bare Mo(110), Mo(CO)6 adsorbed on a full inhibitor layer of 2,2,6,6-tetramethyl-3,5-heptanedione (enol) (bound by Hthd → C11H19O2* + ½ H2; 1.3 per nm²), less one molecule per cell,, 1.54 nm² cell by transition-state theory on r2SCAN+rVV10 (remark: not checked against measurements; the adsorbed molecule has taken so much charge that it has all but reacted; with estimated vibrations) → k_B T² d ln k_des/dT for molecular desorption at 250 °C 5.50 eV, log10 of the attempt frequency for molecular desorption in s⁻¹ at 250 °C 20.5, log10(k_des/s⁻¹) for molecular desorption at 150 °C -44.9, log10(k_des/s⁻¹) for molecular desorption at 250 °C -32.4, log10(k_des/s⁻¹) for molecular desorption at 350 °C -23.9
the reaction CH2C(C)C(CH3)CO* → CHC(C)C(CH3)CO* + H* on Ru(10-15) by harmonic transition-state theory on RPBE//rev-vdW-DF2 (remark: the barrier may be far too high, as the path may not begin at the reactant's lowest pose) → lg(k_fwd/s⁻¹) at 200 °C 8.1, lg(k_fwd/s⁻¹) at 300 °C 9.2, lg(k_fwd/s⁻¹) at 400 °C 10.0, base-10 logarithm of the per-site reverse rate constant in s⁻¹ at 300 °C and unit coverages 6.3
Ir(111), with a quarter layer of O in fcc hollows (2×2), C atom (bonded to 3 H and N; C-N 1.38 Å) of intact adsorbed SiMe3(NMe2), coverage 0.98 per nm² by PBEsol ΔSCF on r2SCAN+rVV10 geometries (remark: not checked against measurements; at best metastable, as a reacted form is lower) → C 1s core-electron binding energy shift (ΔCEBE) from C with 3 H and one N as bonded neighbours in an isolated DMATMS molecule, adsorbate-free work function added -0.70 eV
Zn–OH bond cleavage in gas-phase Zn(OH) by B2GP-PLYP-D3(BJ)//ωB97X-D3(BJ) (remark: not checked against measurements) → bond dissociation energy at 0 K 1.80 eV
monoclinic HfO2 (space group P21/c), Mn on Hf's site, charge 0, spin 3/2, about C1 symmetry, nucleus: O with 1 Mn at 1.84 Å and 2 Hf at 2.09 to 2.15 Å, 1.84 Å from the atom with the most spin by DD-PBE0 on HSE06 geometries → Fermi contact hyperfine coupling a_iso of ¹⁷O 1.05 MHz, ¹⁷O anisotropic HFCC A_aniso (A∥ = A_iso + 2A_aniso) 4.94 MHz, ¹⁷O quadrupole coupling constant -5.02 MHz, N↑ − N↓ in the atom's Voronoi cell 0.018 electrons
amorphous Si3N4 with 4.3 NH2 and 4.3 NH per nm², reaction RuCpEt(CO)2 → RuC9H10O2* (in which the surface's Si-N bond parts; RuCpEt(CO)2 = dicarbonyl(cyclopentadienyl)(ethyl)ruthenium) at a full inhibitor layer of acetic acid (bound by AcOH + NH2* → C2H3O2* + NH3; 4.3 per nm²), less one molecule per cell,, 1.16 nm² cell by r2SCAN+rVV10 (remark: one patch of a glass that a learned potential made; the slab has a lower form) → transition-state Bader charge of the reacting Si atom 3.18 e, transition-state Bader charge of the reacting N atom -1.65 e, transition-state Bader charge of the reacting C atom 0.99 e, transition-state Bader charge of the reacting O atom -1.29 e
polar orthorhombic (Pca21) HfO2 with Y on 6.25% of the cation sites and Nb on 6.25% of the cation sites, stress-free, one quasi-random Hf28Y2Nb2O64 cell by PBEsol → mean static dielectric constant at fixed strain 23.5, static relative permittivity ε_r along the long axis a at constant strain 21.0, ε_22(0), electronic plus ionic, at fixed strain 26.2, ε_cc(0) at fixed strain, c being the polar axis 23.5
Hf(NEt2)4 adsorbed on α-cristobalite SiO2(101) with 2.4 OSiMe3 and 2.4 OH per nm², coverage 0.61 per nm², intact by r2SCAN+rVV10 (remark: one of several forms of this termination) → Bader net charge on the adsorbed molecule or its fragments 0.01 e, adsorption-induced vacuum level shift 0.10 eV
gaseous GaMe2(iBu), name: isobutyldimethylgallium by binary-encounter-Bethe (BEB) theory on Hartree-Fock orbitals with an ωB97M-V threshold (remark: not checked against measurements) → total cross section for ionization by electron impact at 10 eV 0.154 Å², total cross section for ionization by electron impact at 12 eV 0.675 Å², total cross section for ionization by electron impact at 15 eV 2.24 Å², total cross section for ionization by electron impact at 20 eV 6.78 Å², total cross section for ionization by electron impact at 30 eV 13.2 Å², total cross section for ionization by electron impact at 50 eV 18.6 Å²
p(2×2) asymmetric-dimer model of clean Si(100), one impact of a neutral 12 eV He atom, incident along the normal, aimed at a point 0.1 Å from the middle of the widest gap between the top atoms, on a line that passes 2.00 Å from Si 1.4 Å below the top and 0.10 Å from Si 2.7 Å below the top, slab at 0 K, depths below the host's highest atom, negative above it by r2SCAN molecular dynamics (remark: one trajectory, not a mean) → projectile kinetic energy at 19.4 fs 5.79 eV, projectile kinetic energy at 23 fs 7.30 eV, projectile kinetic energy at 26.4 fs 7.64 eV, projectile kinetic energy at 29.8 fs 7.73 eV, projectile kinetic energy at 33.2 fs 7.79 eV, projectile kinetic energy at 36.5 fs 7.84 eV
Rh(Me-amd)(CO)2 adsorbed on Rh(111) precovered with 23.5 B per nm², 1.57 nm² cell, Me-amd: N,N'-dimethylacetamidinate by r2SCAN+rVV10//rev-vdW-DF2 (remark: the same calculation in rev-vdW-DF2 missed its lab check on clean surfaces; the surface itself rearranges; an adsorbed state may be short-lived; the layer has a lower arrangement that the search missed; the search may have missed a lower arrangement of the layer; the slab's lower magnetic state isn't used; it binds differently on the clean surface) → adsorption energy difference from the bare surface (positive if weaker) 1.13 eV
amorphous InGaZnO4 of low density (5.24 g/cm³), Zn atom (bonded to 4 O; 3.17 Å from the defect) at an O vacancy (charge +2; the missing O was bonded to 2 In and 1 Zn; nearest metals In at 2.0 Å, In at 2.1 Å, Zn at 2.3 Å, Ga at 3.1 Å and Zn at 3.2 Å) by HSE06 on r2SCAN geometries (remark: such values missed their lab check; a learned potential made the glass; includes a lasting rearrangement of the glass) → C_Q(⁶⁷Zn) 27.8 MHz
Be-doped InP (F-43m, 6.1×10²⁰ cm⁻³, 3.12% of In sites substituted), periodic array of neutral dopants, at the undoped r2SCAN+rVV10 lattice, no spin-orbit coupling by LAK on r2SCAN geometries (remark: not checked against measurements) → carrier group velocity at the Fermi surface divided by that of the pristine host band, corrected for the array's zone folding 0.97, Bloch spectral weight of the unfolded band at the Fermi level E_F 97 %, Be band character at E_F 0.4 %, pre-doping band weight on the replaced atom at E_F 0.8 %
TiN(100) (clean surface), reaction [C2HN3]H* + RuO4 → [C2HN3]ORuO2(OH)* at a full inhibitor layer of 1,2,4-triazole (bound by triazole → C2H2N3* + ½ H2; 5.6 per nm²), 1.78 nm² cell by r2SCAN+rVV10 → length of the reacting H–O bond in the transition-state structure 1.90 Å, length of the reacting C–O bond in the transition-state structure 1.51 Å, length of the reacting C–H bond in the transition-state structure 1.12 Å
amorphous Ta2O5 with 4.7 OH per nm², reaction C3H9Si* + H2 → C3H10Si + H* at a full inhibitor layer of (dimethylamino)trimethylsilane (bound by SiMe3(NMe2) + H* → SiC3H9* + C2H7N; 3.9 per nm²), 1.27 nm² cell, gas at 10 Pa by transition-state theory on HSE06-D3(BJ)//r2SCAN+rVV10 (remark: r2SCAN+rVV10 missed its lab check on layers' densities and losses; one patch of a glass that a learned potential made; the slab has a lower form; with estimated vibrations) → lg(k/s⁻¹) for the reaction starting from the adsorbed state, 250 °C -12.7
Si2H6 adsorbed on fluorinated wurtzite ZnO(10-10), with 11.9 F per nm², coverage 0.75 per nm², intact by r2SCAN+rVV10 (remark: the surface is metastable, as it has a lower form; at best metastable, as a reacted form is lower in r2SCAN+rVV10) → deformation energy of the surface 0.12 eV, deformation energy of the adsorbate 0.03 eV, interaction energy of the deformed adsorbate and surface -0.69 eV, non-local dispersion part of the adsorption energy -0.30 eV